First-principles data

When the product complex of the vapor-phase ligand redistribution Ni(CH2CHCH2)2 + SiH2Cl2 → Ni(CH2CHCH2)Cl + SiH2ClCH2CHCH2 (spin multiplicity 1) is calculated with ωB97X-D3(BJ), the Si–C distance (bond formed in the reaction) is 1.89 Å and the Mayer bond order for the silicon–carbon bond established in the course of the reaction is 1.01.
We ran B3LYP-D4/C-PCM on the first transition state in the aqueous cleavage of the Si-C bond of Si(OH)3-CH2SiH3 (a cluster model of SiC or SiCO) by OH⁻ with N(CH3)4⁺ (3 further explicit waters, etchant at 1 mol/L, its parts already together, associative path; at this point: Si-O forms) and found that its Si–C distance to the leaving group is 1.873 Å, its imaginary frequency magnitude is 188 1/cm, its internuclear distance of the nascent Si–O bond is 2.352 Å and its angle of the bond being formed to the leaving-group bond is 85 °.